Calculated properties

Pb_C in 4H-silicon carbide (4H, hexagonal carbon site, neutral charge state) was studied in r²SCAN, where its distance from Pb to Si (the 3 nearest Si) equals 2.30 Å, its stretching force constant between Pb and Si (the 3 nearest Si) equals 17.7 eV/Å², its distance from Pb to Si (the 4th nearest Si) equals 2.31 Å and its stretching force constant between Pb and Si (the 4th nearest Si) equals 16.4 eV/Å².